DFT results

formula & symmetry & theory & remark & mixing energy relative to LaPtAs and LaPtSb in the P63/mmc structure [meV atom⁻¹] \\
\hline
La4Pt4SbAs3 & Imm2, no. 44 & MACE-MPA-0 (machine-learned potential) & doubtful: the cell and its end members may not have kept one structure & 6.870 \\
La2Pt2SbAs & C2/m & optB86b-vdW & doubtful: it includes the strain energy of another functional's geometry & 6.198 \\